tetragonal BaCdBiF (#129) was studied in r2SCAN with spin-orbit coupling, where its signed inversion gap at the r2SCAN level (positive if normal, negative if inverted) equals 0.68 eV.